With SevenNet-0 (machine-learned potential), we obtain for Pb3 S1 Se1 Sn1 Te2 (Cm) an energy relative to the Pm order with 40% unlike pairs of -2.789 meV/atom.